| Formula | Symmetry | Case | Theory | Remark | Result |
|---|---|---|---|---|---|
| Zn<sub>3</sub>PdRh<sub>2</sub> | P4/mmm | at 12 GPa | GGA-PBEsol | without LO-TO splitting | top zone-centre optical mode 258 1/cm |
| As2GaN3 | P3m1 | - | HSE06 | doubtful: it relaxed to a cell whose proportions differ from the given one's by over 8% | average volume per atom 18 Å³ per atom |